Calculated properties

According to r²SCAN+U+rVV10, MnSn2O2Br2 in C2/m has an effective hole mass along a direction tilted 12° from the normal to the b–c plane of 1.0 mₑ, a hole mass along the b-axis of 2.0 mₑ and a hole eff. mass (12° from c) of 2.1 mₑ.

At the r²SCAN+rVV10 level, HgCdTe2 in I-42d shows an effective mass of holes in the a–b plane of 0.53 mₑ and a hole effective mass along the c axis of 0.53 mₑ.

According to r²SCAN+rVV10, Ba2Ce3S8 in C2/m has a hole effective mass mh* at 10° from [100] of 1.7 mₑ, a hole mass along the b-axis of 1.8 mₑ and a hole effective mass at 10° from the normal to the ab plane of 5.2 mₑ.

According to r²SCAN+rVV10, Rb2LaYTe4 in P2/m has an effective mass of holes in the a direction of 0.46 mₑ, a hole mass along the b-axis of 0.52 mₑ and a mh* (⊥ ab plane) of 2.6 mₑ.

According to r²SCAN+rVV10, Nb3TeBr3Cl4 in P3m1 has an effective mass of holes in the a–b plane of 12 mₑ and a hole effective mass along the c axis of 9.3 mₑ.

At the DFT (r2SCAN) level, hexagonal perovskite RbMgH3 in P63/mmc shows an effective mass of holes in the a–b plane of 1.1 mₑ and a hole effective mass along the c axis of 0.80 mₑ.

At the r²SCAN+rVV10 level, Tl2Sn2S3 in C2/c shows a hole mass along the b-axis of 0.37 mₑ, a m*h (25° off [101]) of 1.0 mₑ and a m*h (14° off [10−1]) of 6.2 mₑ.

According to r²SCAN+rVV10, CuPuBr6 in C2/m has a m*h (6° off [10−1]) of 0.92 mₑ, a m*h (7° off [101]) of 5.7 mₑ and a hole mass along the b-axis of 8.9 mₑ.